We ran r2SCAN+DMFT at 600 K with a fixed double counting on ordered Mg$_{0.5}$Zn$_{0.5}$Co$_{2}$ (space group F-43m) (double counting: fixed, bands: r2scan, kelvin: 600, wavelength: 5000) and found that its calculated paramagnetic-state gap in the dynamical mean-field theory calculation of optical properties is 0.0 eV, its 5000 nm optical reflectivity within DMFT is 87 %, its DMFT absorption coefficient at 5000 nm is 35.2 per μm, its ∫σ$_{DMFT}$(ω)dω/∫σ$_{band}$(ω)dω for ħω below 0.5 eV is 102 %, its solar absorptance α$_{s}$ of a planar surface (DMFT) is 34.9 % and its DMFT luminous transmittance of a 10 nm thick metallic film is 24 %. When Mn3Al5 (space group I4/mmm) (double counting: fixed, kelvin: 600, wavelength: 300) is calculated with r2SCAN+DMFT at 600 K with a fixed double counting, the calculated paramagnetic-state gap in the dynamical mean-field theory calculation of optical properties is 0.0 eV. We ran r2SCAN+DMFT at 600 K with a fixed double counting on LuMnSi (space group Pnma) (double counting: fixed, kelvin: 600, wavelength: 633) and found that its calculated paramagnetic-state gap in the dynamical mean-field theory calculation of optical properties is 0.0 eV, its 633 nm optical reflectivity within DMFT is 47 %, its DMFT absorption coefficient at 633 nm is 51.0 per μm, its ∫σ$_{DMFT}$(ω)dω/∫σ$_{band}$(ω)dω for ħω below 0.5 eV is 92 %, its DMFT solar absorptance of a flat metal surface is 49 % and its DMFT luminous transmittance of a 10 nm thick metallic film is 30 %. When MgMnFe (space group Amm2) (double counting: fixed, bands: r2scan, kelvin: 600, wavelength: 5000) is calculated with r2SCAN+DMFT at 600 K with a fixed double counting, the calculated paramagnetic-state gap in the dynamical mean-field theory calculation of optical properties is 0.0 eV, the 5000 nm optical reflectivity within DMFT is 83 %, the DMFT absorption coefficient at 5000 nm is 27.0 per μm, the ∫σ$_{DMFT}$(ω)dω/∫σ$_{band}$(ω)dω for ħω below 0.5 eV is 66 %, the solar absorptance α$_{s}$ of a planar surface (DMFT) is 36.2 % and the DMFT luminous transmittance of a 10 nm thick metallic film is 23 %. We ran r2SCAN+DMFT at 600 K with no U on the anions on Ti4O5 (space group P4/n) (double counting: following, bands: r2scan, kelvin: 600, wavelength: 5000) and found that its calculated paramagnetic-state gap in the dynamical mean-field theory calculation of optical properties is 0.0 eV, its 5000 nm optical reflectivity within DMFT is 87 %, its DMFT absorption coefficient at 5000 nm is 28.7 per μm, its ∫σ$_{DMFT}$(ω)dω/∫σ$_{band}$(ω)dω for ħω below 0.5 eV is 91 %, its solar absorptance α$_{s}$ of a planar surface (DMFT) is 31.7 % and its DMFT luminous transmittance of a 10 nm thick metallic film is 56 %. When Fe$_{2}$Co$_{3}$Ga (space group P-62m) (double counting: fixed, bands: r2scan, kelvin: 600, wavelength: 5000) is calculated with r2SCAN+DMFT at 600 K with a fixed double counting, the calculated paramagnetic-state gap in the dynamical mean-field theory calculation of optical properties is 0.0 eV, the 5000 nm optical reflectivity within DMFT is 86 %, the DMFT absorption coefficient at 5000 nm is 33.8 per μm, the ∫σ$_{DMFT}$(ω)dω/∫σ$_{band}$(ω)dω for ħω below 0.5 eV is 92 %, the solar absorptance α$_{s}$ of a planar surface (DMFT) is 31.8 % and the DMFT luminous transmittance of a 10 nm thick metallic film is 22 %. We ran r2SCAN+DMFT at 600 K with a fixed double counting on Mn$_{3}$Co$_{4}$Ge (space group Im-3m) (double counting: fixed, bands: r2scan, kelvin: 600, wavelength: 5000) and found that its calculated paramagnetic-state gap in the dynamical mean-field theory calculation of optical properties is 0.0 eV, its 5000 nm optical reflectivity within DMFT is 81 %, its DMFT absorption coefficient at 5000 nm is 23.6 per μm, its ∫σ$_{DMFT}$(ω)dω/∫σ$_{band}$(ω)dω for ħω below 0.5 eV is 39 %, its solar absorptance α$_{s}$ of a planar surface (DMFT) is 36.8 % and its DMFT luminous transmittance of a 10 nm thick metallic film is 19 %. When Mg$_{2}$Mn$_{3}$Al (space group P6$_{3}$/mmc) (double counting: fixed, bands: r2scan, kelvin: 600, wavelength: 5000) is calculated with r2SCAN+DMFT at 600 K with a fixed double counting, the calculated paramagnetic-state gap in the dynamical mean-field theory calculation of optical properties is 0.0 eV, the 5000 nm optical reflectivity within DMFT is 83 %, the DMFT absorption coefficient at 5000 nm is 26.4 per μm, the ∫σ$_{DMFT}$(ω)dω/∫σ$_{band}$(ω)dω for ħω below 0.5 eV is 92 %, the solar absorptance α$_{s}$ of a planar surface (DMFT) is 38.5 % and the DMFT luminous transmittance of a 10 nm thick metallic film is 25 %. We ran r2SCAN+DMFT at 600 K with no U on the anions on Ti5N4 (space group I4/m) (double counting: following, bands: r2scan, kelvin: 600, wavelength: 5000) and found that its calculated paramagnetic-state gap in the dynamical mean-field theory calculation of optical properties is 0.0 eV, its 5000 nm optical reflectivity within DMFT is 89 %, its DMFT absorption coefficient at 5000 nm is 33.9 per μm, its ∫σ$_{DMFT}$(ω)dω/∫σ$_{band}$(ω)dω for ħω below 0.5 eV is 97 %, its solar absorptance α$_{s}$ of a planar surface (DMFT) is 35.6 % and its DMFT luminous transmittance of a 10 nm thick metallic film is 30 %. We ran r2SCAN+DMFT at 600 K with a fixed double counting on FePt$_{2}$ (space group I4/mmm) (double counting: fixed, kelvin: 600, wavelength: 800) and found that its calculated paramagnetic-state gap in the dynamical mean-field theory calculation of optical properties is 0.0 eV, its 800 nm optical reflectivity within DMFT is 77 %, its DMFT absorption coefficient at 800 nm is 96.2 per μm, its ∫σ$_{DMFT}$(ω)dω/∫σ$_{band}$(ω)dω for ħω below 0.5 eV is 66 %, its DMFT solar absorptance of a flat metal surface is 25 % and its DMFT luminous transmittance of a 10 nm thick metallic film is 17 %. When Ti4CuO2 (space group C2/m) (double counting: following, bands: r2scan, kelvin: 600, wavelength: 5000) is calculated with r2SCAN+DMFT at 600 K with no U on the anions, the calculated paramagnetic-state gap in the dynamical mean-field theory calculation of optical properties is 0.0 eV, the 5000 nm optical reflectivity within DMFT is 80 %, the DMFT absorption coefficient at 5000 nm is 22.3 per μm, the ∫σ$_{DMFT}$(ω)dω/∫σ$_{band}$(ω)dω for ħω below 0.5 eV is 98 %, the solar absorptance α$_{s}$ of a planar surface (DMFT) is 44 % and the DMFT luminous transmittance of a 10 nm thick metallic film is 23 %. We ran r2SCAN+DMFT at 600 K with a fixed double counting on Fe$_{2}$Pt (space group I4/mmm) (double counting: fixed, bands: r2scan, kelvin: 600, wavelength: 5000) and found that its calculated paramagnetic-state gap in the dynamical mean-field theory calculation of optical properties is 0.0 eV, its 5000 nm optical reflectivity within DMFT is 86 %, its DMFT absorption coefficient at 5000 nm is 33.1 per μm, its ∫σ$_{DMFT}$(ω)dω/∫σ$_{band}$(ω)dω for ħω below 0.5 eV is 60 %, its solar absorptance α$_{s}$ of a planar surface (DMFT) is 30.5 % and its DMFT luminous transmittance of a 10 nm thick metallic film is 19 %. Experiment gives AlTi4N3 (P63/mmc) a band gap of 0 eV (a metal, no gap). We ran r2SCAN+DMFT at 600 K with no U on the anions on AlTi$_{4}$N$_{3}$ MAX phase (double counting: following, bands: r2scan, kelvin: 600, wavelength: 5000) and found that its calculated paramagnetic-state gap in the dynamical mean-field theory calculation of optical properties is 0.0 eV, its 5000 nm optical reflectivity within DMFT is 74 %, its DMFT absorption coefficient at 5000 nm is 17.0 per μm, its ∫σ$_{DMFT}$(ω)dω/∫σ$_{band}$(ω)dω for ħω below 0.5 eV is 105 %, its solar absorptance α$_{s}$ of a planar surface (DMFT) is 39.5 % and its DMFT luminous transmittance of a 10 nm thick metallic film is 28 %. We ran r2SCAN+DMFT at 600 K with no U on the anions on IrVO$_{5}$ (space group C2/c) (double counting: following, kelvin: 600, wavelength: 365) and found that its calculated paramagnetic-state gap in the dynamical mean-field theory calculation of optical properties is 0.0 eV, its 365 nm optical reflectivity within DMFT is 26 %, its DMFT absorption coefficient at 365 nm is 42.0 per μm, its ∫σ$_{DMFT}$(ω)dω/∫σ$_{band}$(ω)dω for ħω below 0.5 eV is 100 %, its DMFT solar absorptance of a flat metal surface is 66 % and its DMFT luminous transmittance of a 10 nm thick metallic film is 67 %. We ran PBEsol+DMFT at 600 K with no U on the anions and a fixed double counting on Ca₂CoReO₆ (space group P2₁/c) (double counting: fixed, bands: pbesol, kelvin: 600, wavelength: 633) and found that its calculated paramagnetic-state gap in the dynamical mean-field theory calculation of optical properties is 0.0 eV, its 633 nm optical reflectivity within DMFT is 14 %, its DMFT absorption coefficient at 633 nm is 16.0 per μm, its ∫σ$_{DMFT}$(ω)dω/∫σ$_{band}$(ω)dω for ħω below 0.5 eV is 11 %, its DMFT solar absorptance of a flat metal surface is 72 % and its DMFT luminous transmittance of a 10 nm thick metallic film is 83 %. We ran r2SCAN+DMFT at 600 K with J = 0.93 eV and no U on the anions on SrLaNiRuO$_{6}$ (space group Pc) (j: 0.93, double counting: following, bands: r2scan, kelvin: 600, wavelength: 633) and found that its calculated paramagnetic-state gap in the dynamical mean-field theory calculation of optical properties is 1.2 eV, its 633 nm optical reflectivity within DMFT is 18 %, its DMFT absorption coefficient at 633 nm is 3.7 per μm, its photon energy at α = 5 × 10⁴ cm⁻¹ for an insulator in DMFT is 1.4 eV and its DMFT solar absorptance of an insulating film 200 nm thick is 50 %.